Simulation summary

With PBE0-D3(BJ)//ωB97X-D3(BJ), we obtain for the product complex of the gas-phase silylation Mo(CH2CHCH2)Cp(CO)2 + SiH2Cl2 → Mo(SiHCl2)Cp(CO)2 + CH3CHCH2 (singlet) (remark: not checked against measurements) a ΔH(298 K) relative to separated reactants of -75.4 kJ mol⁻¹. Calculations on the reaction O-H* + O-Ta(NtBu)(NEt2)2* → (O)2Ta(NtBu)(NEt2)* + HNEt2 (later ligand exchange; following O-H* + Ta(NtBu)(NEt2)3 → O-Ta(NtBu)(NEt2)2* + HNEt2; the grafted Ta is bonded to one O and one OH of the surface) on hydroxylated hexagonal La2O3(0001) at a coverage of 10.0 OH per nm² (1.20 nm² supercell) with r2SCAN+rVV10 (remark: not checked against measurements; may be largely strain; other bonds change too) yield a reaction energy ΔE_r to the isolated products of 1.19 eV, a reaction energy, final state = products on the surface before desorption of 0.13 eV and a desorption energy of the gas-phase product of 1.06 eV.